Simulation summary

[HSE06 on r2SCAN geometries] InSb:Sn (F-43m, N_Sn = 4.5×10²⁰ cm⁻³, 3.12% of In sites), regular array of uncharged dopant atoms, r2SCAN+rVV10-optimized cell of the undoped host, spin-orbit effects omitted (remark: this method missed its lab check): calculated shift in band-gap energy when the undoped host is given as many electrons, balanced by a uniform positive background charge = -0.012 eV
[LAK on r2SCAN geometries] ZnO (space group P6_3mc) doped with 5.9×10²⁰ cm⁻³ of Br replacing 1.39% of the O atoms, regularly spaced neutral dopants, constrained to the pristine r2SCAN cell, no SO coupling (remark: the same calculation in HSE06 missed its lab check): calculated shift in band-gap energy when the undoped host is given as many electrons, balanced by a uniform positive background charge = -0.004 eV, increase in the optical gap ΔE_g,opt (undoped host, equal electron density in jellium) = 0.920 eV, Drude effective mass of the pure host with as many conduction electrons on a homogeneous positive background = 0.398 m0, Drude plasma frequency of the pristine host with the same electron concentration and a uniform compensating background = 1.43 eV